Calculated properties

* Na2SrSnTe4 (space group I-42m): PET-MAD-S 1.6 (machine-learned potential) lowest optical phonon frequency at Γ (imaginary shown as negative) 39.57 cm⁻¹
* GeSc2Te4 (space group #166), +1.5% biaxial strain in the (0001) plane, other dimensions held: rVV10 lowest optical phonon frequency at Γ (imaginary shown as negative) 35.92 cm⁻¹
* Hg3S2Se (space group #71), on the lattice of Cd3S2Se: DFT-PBEsol lowest optical phonon frequency at Γ (imaginary shown as negative) 42.21 cm⁻¹
* AgIn2PS2 (space group I-4m2): PET-MAD-S 1.6 (machine-learned potential) lowest optical phonon frequency at Γ (imaginary shown as negative) 34.80 cm⁻¹, mean κ_lat (T = 300 K) 1.323 W/(m K), lattice thermal conductivity perpendicular to the c axis at 300 K 1.721 W/(m K), κ_l,avg (300 K, no isotope scattering) 1.326 W/(m K)
* Mo2NbV (space group #216): PET-OMAD-S (machine-learned potential) lowest optical phonon frequency at Γ (imaginary shown as negative) 206.4 cm⁻¹
* Hg2SSeTe2Zn2 (space group #6): Stillinger-Weber (force field) lowest optical phonon frequency at Γ (imaginary shown as negative) 50.74 cm⁻¹
* HfPtS3Te (space group #156): r²SCAN+D3(BJ) lowest optical phonon frequency at Γ (imaginary shown as negative) 22.86 cm⁻¹
* 2H-Se2Ta (space group #194), -0.8% uniaxial strain along [1-100]: HSE06+D3(BJ) lowest optical phonon frequency at Γ (imaginary shown as negative) 22.13 cm⁻¹
* Zn2ScGa3O8 (space group R-3m): DFT (r2SCAN) lowest optical phonon frequency at Γ (imaginary shown as negative) 122.2 cm⁻¹, direction-averaged optical dielectric constant 3.962, zero-frequency electronic refractive index (directional average) 1.990, birefringence (n_e − n_o) 0.035
* Ga (space group #63), at 12 GPa: hybrid DFT (HSE06) (remark: doubtful: it relaxed to a cell whose proportions differ from the given one's by over 8%) lowest optical phonon frequency at Γ (imaginary shown as negative) 48.89 cm⁻¹
* FHg (space group #139): r²SCAN+rVV10 lowest optical phonon frequency at Γ (imaginary shown as negative) 44.43 cm⁻¹
* HfO4Zr (space group #65), at 6 GPa: DFT-PBEsol lowest optical phonon frequency at Γ (imaginary shown as negative) 82.08 cm⁻¹, mean κ_lat (T = 300 K) 19.39 W/(m K), κ_l,avg (300 K, no isotope scattering) 19.56 W/(m K)